Computed values

HSE06 hybrid DFT gives NiPd2O4 (Cmmm, No. 65) (remark: doubtful: it relaxed to a cell whose proportions differ from the given one's by over 8%) a V/N of 11.4 Å³ per atom.
SevenNet-l3i5 (machine-learned potential) predicts that CsMgAuSe2 (P2/c, No. 13) has a V/N of 31.5 Å³ per atom.
DFT (PBEsol) predicts that MgCd2ZnO4 (R3m) has a V/N of 13.9 Å³ per atom.
r2SCAN meta-GGA gives CsRbH2Se2 (Pm, No. 6) a V/N of 32.1 Å³ per atom.
r2SCAN meta-GGA predicts that Cs2Au2Zn2Te3Se (Cm) has a V/N of 33.7 Å³ per atom.
DFT-LDA predicts that CeFeGe3 (I4mm, No. 107) has a V/N of 17.3 Å³ per atom.
PET-MAD-S 1.6 (machine-learned potential) predicts that Zn3Hg3Se2S4 (Cm, No. 8) has a V/N of 23.8 Å³ per atom.
mBEEF predicts that TaW2Mo5 (I4/mmm) has a V/N of 15.6 Å³ per atom.
DFT-LDA predicts that RhCu3 (Pmmm, No. 47) has a V/N of 11.7 Å³ per atom.
r2SCAN meta-GGA gives Hf2SnBiSb2 (Cm, No. 8) a V/N of 24.5 Å³ per atom.
TM predicts that NbMo3 (P4/mmm, No. 123) has a V/N of 16.1 Å³ per atom.
r2SCAN meta-GGA gives Fr2AgGaF6 (Fm-3m, No. 225) ((111) biaxial strain, ε = -1.5%) a V/N of 17.4 Å³ per atom.
EAM (force field) gives PtPd2 (Cmcm, No. 63) a V/N of 14.7 Å³ per atom.
BEEF-vdW gives HfSn2Te6 (P-3m1, No. 164) ((0001) biaxial strain, ε = +1%) a V/N of 34.8 Å³ per atom.
optPBE-vdW gives MgLaGe2 (P4/mmm, No. 123) a V/N of 23.4 Å³ per atom.
HSE06 hybrid DFT gives Ta6TiVCo4 (Amm2) a V/N of 14.8 Å³ per atom.